First-principles data

rhombohedral HgO2Sr in No. 166; r2SCAN+rVV10; E_f: -1.88 eV per atom
La3MnN5 in I4/mcm; r2SCAN; B0: 137 GPa
NbVO4 in I41md; r2SCAN+U with independent particles and r2SCAN+U's gap, at long wavelengths; IPA birefringence Δn(0) in the static limit: 0.022; static refractive index in the independent-particle approximation: 2.65
HfNbBi2 in P21/m; r2SCAN+D4; B0: 44 GPa
cubic AgZn3 in No. 221, (110) surface plane; r2SCAN; surface formation energy: 0.82 J m-2
tetragonal AgBa4HgSbSi in No. 123; r2SCAN+rVV10; theoretical density: 6.09 g/cc; energy above the convex hull of competing phases: 85 meV/atom; crystal binding energy relative to isolated atoms: 3.22 eV per atom; electronic density of states at the Fermi level N(EF): 0.05 per eV per atom
rhombohedral B3Re2 in No. 166; r2SCAN+rVV10; G-modulus: 185 GPa; Young modulus: 472 GPa
orthorhombic Ba2OS in No. 59; r2SCAN+rVV10; theoretical density: 4.84 g/cc; energy above the convex hull of competing phases: 65 meV/atom; crystal binding energy relative to isolated atoms: 5.17 eV per atom